First-principles data

UZrN2 (R-3m), anion: N; r²SCAN+rVV10; hydrolysis reaction energy ΔE for NH₃ generation: -1.88 eV per H₂O
gallium nitride, anion: N; r2SCAN meta-GGA; hydrolysis reaction energy ΔE for NH₃ generation: -0.59 eV per H₂O
Zr₄N₅ (C2/m), anion: N; r2SCAN meta-GGA; hydrolysis reaction energy ΔE for NH₃ generation: -1.55 eV per H₂O
antiperovskite Mg₃SbN, anion: N; HSE06 hybrid DFT; hydrolysis reaction energy ΔE for NH₃ generation: -2.15 eV per H₂O